Calculated properties

compound  system  functional  remark  result
non-crystalline In-Zn oxide of metal composition In:Zn = 1:3  Zn atom (bonded to 4 O; 3.30 Å from the defect) at interstitial H (charge -1; as a hydroxyl; nearest metals Zn at 2.2 Å, Zn at 2.3 Å, Zn at 2.4 Å, Zn at 2.6 Å and In at 2.8 Å)  r2SCAN meta-GGA  such values missed their lab check; a learned potential made the glass; it may ionize in a larger cell; metals trap two of the electrons, and in HSE06 such forms are almost never as stable as charge +1  C_Q(⁶⁷Zn) -24.3 MHz; asymmetry η_Q of the quadrupole coupling tensor 0.30
a-InGaZnO4 (cooling rate 3 K/ps)  Zn atom (with a share of the trapped electrons; neighbours O at 2.07, 2.12 and 2.16 Å; nearest metal Ga at 2.61 Å; 1.68 Å from the defect) at an O vacancy holding one H (charge -1; as H on metal; the missing O was bonded to 2 Ga and 1 Zn; nearest metals Ga at 1.6 Å, Zn at 1.7 Å, Ga at 2.1 Å, Ga at 3.1 Å and Zn at 3.5 Å)  LAK on r2SCAN geometries  such values missed their lab check; a learned potential made the glass; it may ionize in a larger cell; metals trap two of the electrons, and in HSE06 such forms are almost never as stable as charge +1; the sign means little, as η is near 1  C_Q(⁶⁷Zn) -17.1 MHz; asymmetry η_Q of the quadrupole coupling tensor 0.90
amorphous In-Ga-Zn oxide (In:Ga:Zn = 1:1:2)  Zn atom (bonded to 4 O; 2.57 Å from the defect) at interstitial H (charge +1; as a hydroxyl; nearest metals Ga at 2.5 Å, Zn at 2.6 Å, Zn at 2.6 Å, Ga at 2.7 Å and In at 2.7 Å)  LAK on r2SCAN geometries  such values missed their lab check; a learned potential made the glass; the sign means little, as η is near 1  C_Q(⁶⁷Zn) 12.7 MHz
non-crystalline In-Zn oxide of metal composition In:Zn = 1:1  Zn atom (with a share of the trapped electrons; neighbours O at 2.00, 2.03 and 2.24 Å; nearest metal Zn at 2.64 Å; 1.71 Å from the defect) at an O vacancy (charge 0; the missing O was bonded to 1 In and 3 Zn; nearest metals Zn at 1.5 Å, Zn at 1.7 Å, Zn at 1.7 Å, Zn at 2.7 Å and In at 3.0 Å)  HSE06 on r2SCAN geometries  such values missed their lab check; a learned potential made the glass; it may ionize in a larger cell; includes a lasting rearrangement of the glass  C_Q(⁶⁷Zn) 23.9 MHz; asymmetry η_Q of the quadrupole coupling tensor 0.63
a-In–Ga–Zn–O with cation ratio In:Ga:Zn = 3:1:2  Zn atom (bonded to 4 O; 2.42 Å from the defect) at interstitial H (charge -1; as a hydroxyl; nearest metals Zn at 2.4 Å, Zn at 2.4 Å, Zn at 2.5 Å, In at 2.8 Å and In at 2.9 Å)  LAK on r2SCAN geometries  such values missed their lab check; a learned potential made the glass; metals trap two of the electrons, and in HSE06 such forms are almost never as stable as charge +1  C_Q(⁶⁷Zn) 21.6 MHz
non-crystalline In-Zn oxide of metal composition In:Zn = 1:5  Zn atom (bonded to 4 O; 3.99 Å from the defect) (the lower in coupling of 2 such) at interstitial H (charge -1; as H on metal; nearest metals Zn at 1.6 Å, Zn at 1.7 Å, Zn at 2.7 Å, Zn at 2.7 Å and Zn at 2.8 Å)  LAK on r2SCAN geometries  such values missed their lab check; a learned potential made the glass; usually not the lowest form at this charge  C_Q(⁶⁷Zn) 20.7 MHz
a-In–Ga–Zn–O with cation ratio In:Ga:Zn = 1:3:6  Zn atom (bonded to 4 O; 3.48 Å from the defect) at an O vacancy (charge +2; the missing O was bonded to 1 In, 2 Ga and 1 Zn; nearest metals Zn at 2.3 Å, In at 2.6 Å, Ga at 2.8 Å, Ga at 2.9 Å and Ga at 3.1 Å)  HSE06 on r2SCAN geometries  such values missed their lab check; a learned potential made the glass  C_Q(⁶⁷Zn) 41.0 MHz
a-In–Ga–Zn–O with cation ratio In:Ga:Zn = 1:1:4  Zn atom (bonded to 4 O and 1 H; to 4 O without the defect; 1.79 Å from the defect) at an O vacancy holding one H (charge -1; as H on metal; the missing O was bonded to 1 In and 3 Zn; nearest metals Ga at 1.5 Å, In at 1.8 Å, Zn at 2.5 Å, Zn at 2.6 Å and Zn at 3.3 Å)  HSE06 on r2SCAN geometries  such values missed their lab check; a learned potential made the glass; metals trap two of the electrons, and in HSE06 such forms are almost never as stable as charge +1  C_Q(⁶⁷Zn) 13.7 MHz
a-In–Ga–Zn–O with cation ratio In:Ga:Zn = 4:2:3  Zn atom (bonded to 4 O; to 5 O without the defect; 2.25 Å from the defect) at an O vacancy holding one H (charge +1; as H on metal; the missing O was bonded to 2 In and 2 Zn; nearest metals In at 2.0 Å, Zn at 2.2 Å, In at 2.3 Å, Zn at 2.6 Å and In at 3.4 Å)  r2SCAN meta-GGA  such values missed their lab check; a learned potential made the glass; the sign means little, as η is near 1  C_Q(⁶⁷Zn) -12.2 MHz; asymmetry η_Q of the quadrupole coupling tensor 0.97